Computed values

Meep, on r2SCAN with the gap of HSE06 run on Ta2VO6 (space group No. 136) finished: wire-grid polarization extinction ratio (PER) at 248 nm = 2.4 dB, wire-grid pass-axis transmission (248 nm) = 92 %